DFT results

[r2SCAN+rVV10] RbPdNp₂Se₄ (Cmcm, no. 63): theoretical band gap = 0.00 eV